[DFT (PBEsol)] Fr2Ag3Cl5 (space group C2/m), on the lattice of Fr2Na3Cl5 (remark: without LO-TO splitting): highest optical phonon frequency at Γ = 188 cm⁻¹
[HISS] MgZrIrMn (space group F-43m): density of states within about 0.2 eV of the Fermi energy = 0.223 states/eV per atom, near-EF spin polarization = 100 %, Hill shear modulus = 65.29 GPa, polycrystalline Young's modulus (Hill) = 168.8 GPa, stiffness matrix element C11 = 182.3 GPa, stiffness matrix element C12 = 112.2 GPa
[r2SCAN+rVV10] LaHfNi (space group P4/nmm): ΔHf = -0.30 eV/atom
[AM05] MgIn2S4 (space group I-42m): average high-frequency dielectric constant = 5.301, zero-frequency electronic refractive index (directional average) = 2.303, optical anisotropy Δn (ne − no) = -0.097